Calculations on 27R-SiC with HSE06 yield a heat of formation of -0.3 eV per atom. As measured, SiC (phase not stated) has a formation enthalpy of -65.3 kJ/mol, or -0.338 eV/atom (298 K).
Calculations on YbGa₇Al₇SiAs₁₆ (C2, #5) with HSE06 yield a density ρ of 4.59 g/cm³ and a decomposition energy (negative if stable) of 71 meV per atom.
Calculations on Sc₆HfSe₈ (Fm3̄m, #225) with r2SCAN yield a shear modulus of elasticity of 46 GPa and an elastic modulus of 116 GPa.
With r2SCAN, we obtain for TaNiPd₄Au₄ (Cmmm, #65) a V/N of 16 Å³ per atom.
With HSE06 with spin-orbit coupling, we obtain for LiIn₅Se₄S₄ (F4̄3m, #216) a calculated energy gap of 0.8 eV.
With r2SCAN+rVV10, we obtain for the (101̄) surface plane of RbGaSe₂ (C2/c, #15) a surface energy per unit area of 0.4 J m⁻².
With r2SCAN, we obtain for Sc2ZrTlP2S2 (R-3m) a V/N of 21 Å³ per atom.
With r2SCAN, we obtain for the (210) surface plane of wurtzite-derived BeSiN₂ a surface energy per unit area of 2.7 J m⁻².
Calculations on the (213̄0) surface plane of Zr₆Ru₆OsAl (R3̄, #148) with r2SCAN yield a vacuum work function of 3.6 eV.
With r2SCAN, we obtain for KCa₆GdF₁₆ (P6̄m2, #187) a V/N of 13 Å³ per atom.
Calculations on Ti₂MnFe₂Si (Cmcm, #63) with r2SCAN yield a maximum atomic magnetic moment μ_max of 2.30 Bohr magnetons, a magnetisation μ0M of 0.57 T and a magnitude of the spin polarization at the Fermi level of 7 %.
Calculations on the (011̄2) surface plane of YAgZnAs₂ (P3m1, #156) with r2SCAN yield a surface energy per unit area of 0.6 J m⁻².
Calculations on In₄Sn₃Ta₃S₂₀ (P1, #1) with r2SCAN yield a calculated energy gap of 0.0 eV.
With band alignment in G0W0 (on r2SCAN's bands), we obtain for the (010) surface plane of Mo₃O₈(NO₃)₂ (Imm2, #44) an E_vac − E_VBM at the G0W0 level of 9.28 eV and an EA (G0W0, most stable surface) of 6.03 eV.
Calculations on La₂Hf₂O₇ pyrochlore with r2SCAN yield a static dielectric constant κ of 27. As measured, La2Hf2O7 (pyrochlore, Fd-3m) has a static permittivity of 22 (298 K, approximate, 25 nm epitaxial film on Si(001), high frequency, C-V accumulation capacitance).
Calculations on HfZr₂C₃ (P3̄m1, #164) with r2SCAN yield a V/N of 13 Å³ per atom.